Within r2SCAN, PbPdIrO6 (P-31c) is found to have a magnitude of m_s(Ir) with SOC of 0.79 Bohr magnetons and a magnitude of m_s(O) with SOC of 0.15 Bohr magnetons.
Within r2SCAN, NpFeRh2 (P4/mmm) is found to have a magnitude of m_s(Np) with SOC of 2.86 Bohr magnetons, a magnitude of m_s(Fe) with SOC of 3.12 Bohr magnetons, a magnitude of m_s(Rh) with SOC of 0.43 Bohr magnetons and a spin contribution to the total magnetic moment with SOC of 0.57 μB per formula unit.
Fr2NbAtBr5 (I4mm) was studied in r2SCAN+rVV10, where its magnitude of m_s(Nb) with SOC equals 0.71 Bohr magnetons and its spin contribution to the total magnetic moment with SOC equals 1.00 μB per formula unit.
Within r2SCAN+U, Ag4NiTeO6 (P-1) is found to have a magnitude of m_s(Ni) with SOC of 1.68 Bohr magnetons and a spin contribution to the total magnetic moment with SOC of 2.00 μB per formula unit.
HfTi2Nb (P4/mmm) was studied in r2SCAN, where its magnitude of m_s(Ti) with SOC equals 1.11 Bohr magnetons.
Hf2FeAl3 (P6_3/mmc) was studied in r2SCAN, where its magnitude of m_s(Fe) with SOC equals 2.42 Bohr magnetons.
Within r2SCAN, CmAlH6 (R-3m) is found to have a magnitude of the Cm spin magnetic moment with spin-orbit coupling of 6.18 Bohr magnetons.
Within r2SCAN, CrPt12Cu3 (P4/mmm) is found to have a magnitude of m_s(Cr) with SOC of 3.06 Bohr magnetons.